{"compound": "otherwise hydrogen-covered (0001) face of 4H-SiC with bilayer steps", "system": "reaction C2H5* → H* + C2H4(g) (β-hydride elimination; the group's β H atom goes to the C atom that bore the alkyl) at two neighbouring atoms of a step's edge (C-C2H5 and C-H), cell cross-section 2.62 nm² parallel to the surface", "method": "transition-state theory on rev-vdW-DF2//r²SCAN+rVV10", "remark": "not checked against measurements; a lower path may exist", "lg(k/s⁻¹) at 1100 °C": 2.9, "lg(k/s⁻¹) at 1350 °C": 4.7, "lg(k/s⁻¹) at 1600 °C": 6.1}